amorphous InGaZnO4 of low density (5.24 g/cm³), O atom (neighbours Ga at 1.84 Å (which has 3 O), Zn at 1.99 Å (4 O), In at 2.06 Å (6 O); 3.07 Å from the defect) at an O vacancy holding one H (charge 0; as H on metal; the missing O was bonded to 1 Ga and 2 Zn; nearest metals Ga at 1.8 Å, Zn at 1.9 Å, Zn at 2.1 Å, Zn at 2.8 Å and Zn at 3.8 Å) by HSE06 on r²SCAN geometries (remark: not checked against measurements; a learned potential made the glass; it may ionize in a larger cell; this form is never the stable one in HSE06) => isotropic ¹⁷O hyperfine coupling -65.0 MHz, principal ¹⁷O hyperfine value (smallest in size) -45.0 MHz, principal ¹⁷O hyperfine value (middle in size) -46.0 MHz, principal ¹⁷O hyperfine value (largest in size) -103 MHz
amorphous In-Ga mixed oxide with a molar In-to-Ga ratio of 1:1, O atom (neighbours Ga at 1.85 Å (which has 4 O), Ga at 1.89 Å (4 O), In at 2.06 Å (4 O); 2.78 Å from the defect) at an O vacancy (charge +1; the missing O was bonded to 2 In and 1 Ga; nearest metals Ga at 2.0 Å, In at 2.1 Å, In at 2.2 Å, Ga at 3.7 Å and In at 3.7 Å) by HSE06 on r²SCAN geometries (remark: not checked against measurements; a learned potential made the glass; this form is never the stable one in HSE06) => isotropic ¹⁷O hyperfine coupling -60.1 MHz, principal ¹⁷O hyperfine value (smallest in size) -52.3 MHz, principal ¹⁷O hyperfine value (middle in size) -52.8 MHz, principal ¹⁷O hyperfine value (largest in size) -75.0 MHz